DFT results

According to RPBE, a sheet of gallium monotelluride (GaTe) has a hole conductivity effective mass (directional harmonic mean) of 2.228 mₑ.
According to GGA-PBE, tetragonal scheelite NaO4I (-1.5% isotropic strain within the (001) plane) (remark: doubtful) has a hole conductivity effective mass (directional harmonic mean) of 7.533 mₑ.